Computed values

compound & space group & system & method & remark & result \\
\hline
(100)-oriented La$_2$MgO$_6$Si surface & I4/m & 5.4-Å-thick slab & optPBE-vdW & - & electron affinity 2.44 eV \\
ordered Hf$_{0.5}$Ti$_{0.5}$NiGe$_2$ & P4mm & zirconium replacing hafnium, 1 of 4 replaced & DFT (PBEsol) & - & substitution energy -0.30 eV \\
TiTaWAl & F-43m & (110) surface, 4.5 Å film & DFT (PBEsol) & - & work function 4.37 eV \\
4Hb-TaSe2 & P63/mmc & Sc substituting for Ta (site 1 of 2), 1 in 16 & PET-OMAD-S (machine-learned potential) & doubtful: it includes the strain energy of another functional's geometry & substitution energy -1.31 eV \\